Simulation summary

1. InRh5Mg2B2 [P4/mbm, no. 127]: r2SCAN electronic density of states at the Fermi level N(E_F) 0.27 per eV per atom
2. Rh5Sc2Ge [Pbam, no. 55]: r2SCAN Ge quadrupolar coupling magnitude 26.8 MHz, Ge NQR frequency ν_NQR (highest line) 4.20 MHz